DFT results

crystal; symmetry; system; method; remark; substitution energy E_sub [eV]
Sr2Pt4Zn3Ga; C222, No. 21; Co_{Pt} (site 1 of 3), 1 in 12; PET-OMat-S (machine-learned potential); -; 1.90
MgAl2O4; I4_1/amd, No. 141; As_{Mg}, 1 in 4; DFT (PBEsol); -; 7.11
2H-TaS2; -; Ge_{S}, 1 in 16; rVV10; -; 2.81
NiSnSb; R-3m, No. 166; Bi_{Sb}, 1 in 8; HSE06 hybrid DFT; -; 0.21
Mo4Al3; I4/mmm, No. 139; Mn_{Mo} (next to 6 Al and 8 Mo), 1 in 20; r2SCAN meta-GGA; -; 0.71
ferroelectric LiTaO3; R3c; Fe substituting for Li, 1 in 8; r2SCAN meta-GGA; doubtful: the run may have ended in a false, metastable or unconverged electronic or spin state; 4.01
V3AsN; Cmcm, No. 63; C_{N}, 1 in 6; DFT (PBEsol); -; 1.36
Hf3ZrSSe7; P3m1, No. 156; Bi_{Se} (site 7 of 7), 1 in 21; PET-OMat-S+D3(BJ) (machine-learned potential); -; 2.72